Calculated properties

Cl₅Hg₇InS₆ [P1̄, triclinic] was studied in r2SCAN+rVV10, where its heat of formation equals -0.62 eV per atom.

Within r2SCAN, InPd₄SnY₂ [P3̄m1, trigonal] is found to have a heat of formation of -0.89 eV per atom.

Within r2SCAN, Al₃Ru [Cmcm, orthorhombic] is found to have a heat of formation of -0.52 eV per atom.

ScHf3Co2 [Pmc21] was studied in r2SCAN, where its heat of formation equals -0.21 eV per atom.

Within r2SCAN, MnNbNiPt [Pmmm, orthorhombic] is found to have a heat of formation of -0.41 eV per atom.

Within r2SCAN, AsV₂ [Cmce, orthorhombic] is found to have a heat of formation of -0.58 eV per atom.

Mg₂Sc₅ [I4/mmm, tetragonal] was studied in r2SCAN, where its heat of formation equals 0.01 eV per atom.

NaSCN·2H2O [C2/c] was studied in r2SCAN+rVV10, where its heat of formation equals -0.82 eV per atom.

Within r2SCAN, CuRhS₂ [R3m, rhombohedral] is found to have a heat of formation of -0.46 eV per atom.

Within r2SCAN+U+rVV10, Mn(CO3)(SO4) [P21/m] is found to have a heat of formation of -1.44 eV per atom.

Within r2SCAN, Au₅CuPd [Cmmm, orthorhombic] is found to have a heat of formation of 0.03 eV per atom.

Within r2SCAN, IrNa₄O₆Sb [C2, monoclinic] is found to have a heat of formation of -1.62 eV per atom.